α-cristobalite SiO2(101) surface with 4.9 single silanol groups per nm², band of the Si-O stretch of OH bonded to Hf and Si (one mode per cell) at the reacting site after the step O-HfCl3* + MeNH2 → O-HfCl2(NHMe)* + HCl (earlier: HfCl4 binds at O-H and loses Cl as HCl), 1.6 nm² surface cell; r2SCAN+rVV10 (remark: not checked against measurements; the product may have lower forms); IR intensity per cell from the dynamic dipole normal to the surface 49 km/mol
β-Si3N4(0001) functionalized with NH2 at 6.0/nm² and NH at 6.0/nm², band of the N-H stretch of hydrogen-bonded NH2 bonded to Hf and Si (one mode per cell) at the reacting site after the step N-H* + HfCl4 → N-HfCl3* + HCl, 1.5 nm² surface cell; PBEsol (remark: not checked against measurements; the product may have lower forms); IR intensity per cell from the dynamic dipole normal to the surface 42 km/mol
clean Ru(0001), band of the rock of CH3 bonded to three Ru (6 modes per cell) at the reacting site after the step AlMe2* → AlMe* + Me* (earlier: AlMe3 monomer dissociates at its bond to Me), 1.0 nm² surface cell; rev-vdW-DF2 (remark: not checked against measurements; one Me had left the Al atom beforehand, which the equation doesn't show; the product may have lower forms); IR intensity per cell from the dynamic dipole normal to the surface 0.0 km/mol
amorphous InGaZnO4 with 6.9 OH per nm², band of the Si-H stretch of SiH2 bonded to N and O (the higher in wavenumber of 2 such; one mode per cell) at the reacting site before the step O-SiH2(NHtBu)* + H2O → O-SiH2(OH)* + tBuNH2 (earlier: SiH2(NHtBu)2 binds at O-H and loses NHtBu as tBuNH2), 1.2 nm² cell; PBEsol (remark: not checked against measurements; one small patch, and a learned potential made the glass); IR intensity per cell from the dynamic dipole normal to the surface 24 km/mol
hydroxylated (-111) surface of monoclinic HfO2 with 2.3 terminal OH/nm² and 2.3 bridging OH/nm², band of the antisymmetric Ga-C stretch of CH2 bonded to C and Ga (one mode per cell) at the reacting site after the step O-H* + GaEt3 → O-GaEt2* + C2H6, 1.3 nm² surface cell; r2SCAN+rVV10 (remark: not checked against measurements; the product may have lower forms); IR intensity per cell from the dynamic dipole normal to the surface 2.7 km/mol
p(2×2) buckled-dimer reconstruction of clean Si(100), band of the C-H stretch of CH3 bonded to N (the lower in wavenumber of 2 such; one mode per cell) at the reacting site after the step HfCp(NMe2)3 → Hf(C5H5)(NMe2)2* + NMe2*, 1.2 nm² surface cell; r2SCAN+rVV10 (remark: not checked against measurements; the product may have lower forms); IR intensity per cell from the dynamic dipole normal to the surface 0.2 km/mol
bare W(110), band of the antisymmetric deformation of CH3 bonded to N (the higher in wavenumber of 2 such; 2 modes per cell) at the reacting site after the step SiMe3(NMe2) → SiMe3* + NMe2*, 1.1 nm² cell; r2SCAN+rVV10 (remark: not checked against measurements; the product may have lower forms); IR intensity per cell from the dynamic dipole normal to the surface 7.0 km/mol
clean Rh(111), band of the in-plane vibration of H bonded to three Rh (the higher in wavenumber of 2 such; one mode per cell) at the reacting site before the step F* + H* → HF (earlier: HF dissociates at a bond to H), 1.0 nm² surface cell; r2SCAN+rVV10 (remark: not checked against measurements); IR intensity per cell from the dynamic dipole normal to the surface 0.0 km/mol